Formula  Case  Method  Remark  Adsorbate-induced vacuum level shift relative to the adsorbate-free surface [eV]
OH/H-terminated Si(100)-(2×1) (one of each per dimer, all OH on the same side of the dimer row)  adsorbed product of the step O-H* + O-MoO2Cl* → (O)2MoO2* + HCl (earlier: MoO2Cl2 binds at O-H and loses Cl as HCl), coverage 0.85 × 10¹⁴ cm⁻²  r2SCAN on r2SCAN+rVV10 geometries  the product may have lower forms  0.72